{"formula": "InAlTe3", "sg": "P21/m", "xc": "LDA", "remark": "doubtful", "harmonic mean of the directional hole effective masses [m_0]": 0.478}
{"formula": "A15 IrMo₃", "case": "uniaxial strain ∥ [111]: -2%", "xc": "r2SCAN", "lowest optical phonon frequency at Γ (imaginary shown as negative) [1/cm]": 84.77}